We ran DFT-r2SCAN on the bismuth–carbon complex (Bi_Si–C_Si) in elemental silicon (q = -1) (remark: such values missed their lab check; one k-point can split like atoms by about 0.3 eV; the frozen core may make Si's shifts 10 to 20% too large) and found that its Si 2p EB(defective) − EB(pristine) in the initial-state picture for an atom 4.4 Å from the defect centre is -0.39 eV, its initial-state chemical shift of the Si 2p binding energy with respect to the defect-free host, averaged over 2 atoms located 4.5 Å from the center of the defect is -0.41 eV and its initial-state chemical shift of the Si 2p binding energy with respect to the defect-free host, averaged over 3 atoms located 5.2 Å from the center of the defect is -0.29 eV.